DFT results

compound, space group, case, functional, remark, result
orthorhombic Na2CaNi, Cmcm, -, r2SCAN, -, volume 30.0 A^3/atom
hexagonal TiRe3N2, P6_3/mmc, rich: N, r2SCAN, -, E_surf for the lowest-energy termination of the most easily formed face in the N-rich limit 1.53 J m⁻²; work function of the most stable termination of the lowest-energy surface in the N-rich limit 5.75 eV
hexagonal Tc3C2, P6_3/mmc, -, r2SCAN, -, computed Eg 0.00 eV
layered lithium cobaltate, -, -, DD-r²SCANH, -, energy by which the lowest direct gap exceeds the band gap with the DD-r2SCANH functional 0.08 eV
tetragonal ZrTaRu2SbTe, P-4m2, -, r2SCAN, -, density ρ 9.97 g/cm³; energy above the lowest-energy combination of other phases 43 meV/atom; cohesive energy of the solid 5.80 eV/atom
tetragonal LiCrSiO4, P4_122, "element: Li, temperature: 1000, vacancies: 4", "PET-OMat, by classical dynamics", -, "log₁₀ Li-ion conductivity (or upper bound) at 1000 K with 4% Li vacancies from MD with a universal interatomic potential -0.68 S/cm; Ea for Li diffusion (4% Li-site vacancies, uMLIP-MD) 0.21 eV"
orthorhombic Na2Ba9Sn3O4(0 1 0), Cmmm, -, r2SCAN, "on (010), N next to Ba, H to Ba and O", r2SCAN E_act for NH3_ads dissociation 0.16 eV; r²SCAN transition state energy for dissociative chemisorption of NH3 -0.52 eV
tetragonal HoWO4Cl, P4/nmm, -, GW (G0W0@r²SCAN), 4f levels left out, computed Eg 7.03 eV
Cs2MgBr2Cl2, I4/mmm, -, HSE06, with a line 94% as strong at 118 cm⁻¹, HSE06 frequency of the strongest IR mode 157 1/cm
trigonal NiHg3, P-3m1, -, r2SCAN, -, net spin moment 0.00 μ_B/atom
tetragonal CsSiTe2, P4_2/nmc, -, HSE06, -, computed minimum vertical gap between the valence and conduction bands 2.32 eV; computed SOC-corrected band gap 2.21 eV
Ru2Nb3O10, P42/mnm, -, r2SCAN, -, density ρ 6.29 g/cm³; cohesive energy of the solid 6.32 eV/atom; density of states at the Fermi energy 0.195 per eV per atom
ThPtSn, F-43m, -, r2SCAN, -, heat of formation -1.18 eV/atom
trigonal RhSiTe, P-3m1, -, r²SCAN+rVV10, -, heat of formation -0.19 eV/atom
Si3P2S3, Fm-3m, -, r2SCAN, -, heat of formation -0.48 eV/atom
orthorhombic CsDyMgSe3, Cmcm, -, r2SCAN, -, elastic shear modulus 16 GPa; modulus of elasticity 40 GPa
MoGe2, Pnma, elements: metals, r2SCAN, -, E_form of the lowest-energy stoichiometric antisite pair 4.05 eV
monoclinic NH4Cu2Mg2Br7, Pc, -, r2SCAN, -, heat of formation -0.91 eV/atom
Hf4TlC2Bi3, P-3m1, -, r2SCAN, the magnetic order is undecided, maximum atomic magnetic moment μ_max 0.05 μB; saturation magnetisation μ_0M_s 0.04 T; abs((N_↑ − N_↓)/(N_↑ + N_↓)) at EF 41 %
cubic LiIrIn2, Fm-3m, -, PBEsol, -, B0 119 GPa
rhombohedral Nb2W4Ni6P11S2, R3m, no spin, r2SCAN, -, volume 14.2 A^3/atom
BaNb2O6, P-31m, -, r2SCAN, -, heat of formation -3.10 eV/atom
triclinic GaGe11F24, P1, -, r²SCAN+D4, -, heat of formation -2.20 eV/atom
triclinic BiTeSe, P-1, -, r²SCAN+rVV10, -, computed Eg 0.17 eV
tetragonal Ba2MnUO6, I4/m, -, r²SCAN+U, -, volume 15.3 A^3/atom
orthorhombic NaAgSnTe2, Pnma, -, r²SCAN+rVV10, -, heat of formation -0.49 eV/atom
triclinic CsAgHg2Si2Te6, P-1, -, r²SCAN+rVV10, -, Wulff-shape surface energy Σγ_hkl A_hkl/ΣA_hkl 0.19 J m⁻²; Wulff area fraction of the main facet family 38 %; equilibrium crystal shape (ECS) flatness 1.31; Wulff shape elongation 1.71; equilibrium crystal shape (ECS) sphericity Ψ 0.82; 5 nm particle formation energy -0.231 eV/atom
orthorhombic LaTi3NbN5, Cmc2_1, -, r2SCAN, -, B0 189 GPa
cubic HfOSe(2 1 1), P2_13, -, r2SCAN, -, specific surface energy 0.94 J m⁻²
tetragonal Al2SiO2N2, P4_122, -, r2SCAN, -, heat of formation -2.13 eV/atom
rhombohedral NiHfO3, R3c, "ion: O, by: vacancy, directions: 3", "HSE06 (on a learned potential's structures, which DFT didn't relax again where its forces were small, with any size correction from that potential's own relaxations, and in HSE06's lattice)", here with no correction for the supercell's size, "activation energy for oxygen migration in all three dimensions by the vacancy mechanism, calculated with HSE06 0.96 eV"
hexagonal CaAl2As2, P6_3/mmc, -, r2SCAN, -, volume 23.2 A^3/atom